DFT-HSE06 gives trigonal potassium lithium iridium hydride KLi2IrH6 (space group No. 164) a calculated VBM–CBM gap of 3.8 eV.

DFT-HSE06 predicts that orthorhombic PtCo3Pd intermetallic (space group No. 44) (on the lattice of FeCo3Pd) has a calculated VBM–CBM gap of 0.0 eV.

mTASK gives tetragonal GaAlCo2Fe2Ti2 (space group No. 115) a calculated VBM–CBM gap of 0.4 eV.

DFT-PBEsol predicts that orthorhombic SnRb2Po2 (space group No. 72) has a calculated VBM–CBM gap of 0.8 eV.